Simulation summary

cubic Laves phase Pd₂Sr (Fd3̄m, cubic) by r²SCAN -> bulk modulus B 91 GPa
potassium beryllium oxide (K₂BeO₂) (P2₁/c, monoclinic) by r²SCAN -> bulk modulus B 40 GPa